First-principles data

crystal & symmetry & system & method & remark & result \\
\hline
fluorinated (-111) face of monoclinic-phase HfO2 carrying 18.3 fluorine atoms per square nanometer & - & Al atom (bonded to 2 C, and to F of the surface) of intact adsorbed AlEt3, coverage 0.76 per nm² & r²SCAN ΔSCF on r²SCAN+rVV10 geometries & its lab check passed, but had no case like this; the surface is metastable, as it has a lower form; partly dissociated, with a bond stretched by over 18%; its calibration, in a metal, may not carry over; a bond of the surface opens & E_B(Al 2p3/2) (adsorbate-free surface E_vac = 0, calibrated to one experimental line) 80.14 eV \\
cubic ruthenium aluminide (RuAl) & Pm-3m & vacancy-mediated migration of Sc, starting from Sc on Ru's site and a vacancy of Ru, whose lowest pair has Sc moved to Al's site & RPBE on r²SCAN geometries & not checked against measurements; the host rearranges differently round the pair and the lone vacancy & solute–vacancy binding energy (positive = attractive) 0.08 eV \\
bixbyite indium(III) oxide & - & Ti–vacancy defect pair (TiIn–VIn), on the In site with 6 O neighbours at a mean 2.18 Å and the In site with 6 O neighbours at a mean 2.19 Å, net spin 1 μB at charge -1 and 0 μB at charge -2, in a metastable form at charge -1 & r²SCAN & one charge is never the lowest (negative U); the host also self-traps holes; such energies were too low in their lab check & classical (Franck-Condon) emission energy for radiative hole capture at charge -2 0.41 eV; Franck-Condon photoionization energy for hole release from charge -1 1.63 eV \\
O vacancy near the SiO2/GaN interface, polar faces of GaN & - & 2.8 Å into the amorphous SiO2 from interface 2, the N face, (000-1), of GaN against SiO2, total charge 0, reaction: Si-Si + H2 → Si-H + H-Si & HSE06 + transition-state theory with a kT/h prefactor & one path at one site in one model; not checked against measurements & base-10 logarithm of the zero-point-corrected forward rate in s⁻¹ at 125 °C -1.9; base-10 logarithm of the zero-point-corrected forward rate in s⁻¹ at 400 °C 4.4; log10 k_r (s⁻¹, ZPE-corrected, T = 125 °C) -22.0; log10 k_r (s⁻¹, ZPE-corrected, T = 400 °C) -7.5 \\
amorphous In-Ga-Zn-O (In:Ga:Zn = 4:1:1) & - & O atom (bonded to 4 In at 2.10 to 2.17 Å), defect-free, quenched sample 5 & LAK on r²SCAN geometries & such values missed their lab check; a learned potential made the glass & nuclear quadrupole coupling constant C_Q of ¹⁷O 1.45 MHz \\
trigonal Ni2Al3 & P-3m1 & Ar bound to the Ni vacancy, Ar next to 6 Al and 1 Ni, host Al displaced off the lattice sites, including the vacancy's formation, Ar taken from Ar gas, removed Ni referred to the pure element & PBEsol on rescaled r²SCAN geometries & not checked against measurements & dissolution energy neglecting zero-point vibrations 7.01 eV; solution energy E_sol with r²SCAN ZPE 7.03 eV \\
dimerized Si(100) (2×1) with a monolayer of F, one on each dimer atom & - & surface Si atom (bonded to F and 3 Si, and to N of the adsorbate; 1.2 Å below the adsorbate-free surface's top heavy atom) beside intact adsorbed HfCp(NMe2)3, coverage 0.85 per nm² & r²SCAN ΔSCF on r²SCAN+rVV10 geometries & its lab check passed, but had no case like this; partly dissociated, with a bond stretched by over 18%; at best metastable, as a reacted form is lower & E_B(Si 2p3/2) (adsorbate-free surface E_vac = 0, calibrated to one experimental line) 106.74 eV; Si 2p3/2 chemical shift referenced to the substrate's own Si 2p3/2 line 1.20 eV; initial-state term of ΔE_B(Si 2p3/2) relative to the substrate line 0.91 eV; core-hole screening contribution to the Si 2p3/2 BE shift relative to the substrate signal 0.29 eV \\
SiH2Cl2/β-Si3N4(0001) with 6.0 Cl nm⁻² and 6.0 NH nm⁻² & - & coverage 0.67 per nm², intact & r²SCAN+rVV10 & not checked against measurements & E_ads (negative for stable adsorption) -0.24 eV \\
reaction H2* → 2 H* on Al-terminated θ-CuAl2(001) precovered with 21.9 H per nm² & - & 1.46 nm² cell & harmonic transition-state theory on rev-vdW-DF2 & this method missed its lab check on clean surfaces' barriers; a stray imaginary mode, so a lower structure may lie near; the surface itself rearranges; the layer rearranges into a higher form than its reference, and a lower one may exist & log10 k_f(200 °C) in s⁻¹ -5.0; log10 k_f(300 °C) in s⁻¹ -2.6; log10 k_f(400 °C) in s⁻¹ -0.9 \\
the reaction Rh(C2H4)2(Cp)* → Rh(cyclo[CCHCHCHCH])(C2H4)2* + H* on Rh(111) & - & - & harmonic transition-state theory on rev-vdW-DF2 & this method missed its lab check on barriers; an adsorbate's ring lies on the surface, and has nearly left its metal & log10 of the reverse rate constant in s⁻¹ at 300 °C, per site at unit coverages -7.1 \\
amorphous In-Ga-Zn oxide (In:Ga:Zn = 1:3:2) & - & O atom (bonded to 2 Ga and 1 Zn; 3.09 Å from the defect) at interstitial H (charge +1; as a hydroxyl; nearest metals Zn at 2.3 Å, In at 2.6 Å, Ga at 2.8 Å, Zn at 2.9 Å and Ga at 2.9 Å) & LAK on r²SCAN geometries & such values missed their lab check; a learned potential made the glass; includes a lasting rearrangement of the glass; the sign means little, as η is near 1 & nuclear quadrupole coupling constant C_Q of ¹⁷O -3.51 MHz \\
MoI3(a) → MoI2(a) + I(a) on the Si-terminated (110) face of Mo5Si3 & - & - & harmonic transition-state theory on rev-vdW-DF2 & this method missed its lab check on barriers; close to its periodic image, so may depend on the cell's size; the barrier may be too low, as DFT didn't follow the whole path & log10 k_f(200 °C) in s⁻¹ 8.7; log10 k_f(300 °C) in s⁻¹ 9.3; log10 k_f(400 °C) in s⁻¹ 9.7; log10 of the reverse rate constant in s⁻¹ at 300 °C, per site at unit coverages 5.2 \\